With HSE06, we obtain for cubic Sr₃InO in Pm3̄m (+1% biaxial strain in the (001) plane) a density of states within about 0.2 eV of the Fermi level of 0.664 states/eV per atom, an energy relative to the unstrained cell of 0.302 meV/atom and a mean in-plane stress, positive in tension of 0.184 GPa. Calculations on orthorhombic BaSnZnSb₂ in Cmc2₁ (at 2 GPa) with BEEF-vdW yield a density of states within about 0.2 eV of the Fermi level of 0.155 states/eV per atom. Calculations on α-Pt₂Si (+3.6% shear strain between [110] and [001]) with r²SCAN yield a density of states within about 0.2 eV of the Fermi level of 0.235 states/eV per atom, a mean Fermi velocity of 11.06 10⁵ m/s, an energy relative to the unstrained cell of 3.778 meV/atom and a shear stress of 2.160 GPa. Calculations on tetragonal LuAg₂ in I4/mmm with optB88-vdW yield a density of states within about 0.2 eV of the Fermi level of 0.363 states/eV per atom and a mean Fermi velocity of 6.561 10⁵ m/s. With BLYP, we obtain for BaAuZnIn in R3m a density of states within about 0.2 eV of the Fermi level of 0.839 states/eV per atom and a mean Fermi velocity of 3.827 10⁵ m/s. Calculations on Ge3Pb5 in R3m with LDA yield a density of states within about 0.2 eV of the Fermi level of 0.229 states/eV per atom. Calculations on orthorhombic Mn₅Si in Cmmm (at 2 GPa) with OFR2 yield a density of states within about 0.2 eV of the Fermi level of 1.096 states/eV per atom, a spin polarisation near the Fermi level of 40.57 % and a largest spin moment on one atom of 2.244 μB. Calculations on tetragonal ZrRh₂Au in P4/mmm (on the lattice of ZrRh2Cu) with r²SCAN yield a density of states within about 0.2 eV of the Fermi level of 0.705 states/eV per atom and a mean Fermi velocity of 3.649 10⁵ m/s. Calculations on orthorhombic WMoIrRu in Pmmm with rev-vdW-DF2 yield a density of states within about 0.2 eV of the Fermi level of 0.773 states/eV per atom and a mean Fermi velocity of 6.118 10⁵ m/s. Calculations on tetragonal BaMn₂Sn₂ in I4/mmm (+2.25% shear strain between [100] and [001]) with r²SCAN yield a density of states within about 0.2 eV of the Fermi level of 0.217 states/eV per atom, a largest spin moment on one atom of 4.256 μB, an energy relative to the unstrained cell of 1.179 meV/atom and a shear stress of 0.653 GPa. With rMS-RPBEl, we obtain for MgRh2Zn in Fm-3m a density of states within about 0.2 eV of the Fermi level of 0.638 states/eV per atom and a mean Fermi velocity of 5.702 10⁵ m/s. Calculations on monoclinic VSi₃C₄ in Cm with optB88-vdW yield a density of states within about 0.2 eV of the Fermi level of 0.313 states/eV per atom, a spin polarisation near the Fermi level of 74.85 % and a largest spin moment on one atom of 0.855 μB.